DFT results

HgCd3S2Se2 (Pmm2) was studied in r²SCAN, where its volume equals 27.3 Å³/atom.

Ti2SiGe (P21/m) (+0.5% biaxial strain in the (001) plane) was studied in PBEsol, where its volume equals 15.1 Å³/atom.

spinel CdGa2O4 (Fd-3m) was studied in r²SCAN, where its volume equals 11.4 Å³/atom.

MnFe3 intermetallic (P4/mmm) (+1% equibiaxial strain in (110)) was studied in MEAM (force field), where its volume equals 12.0 Å³/atom.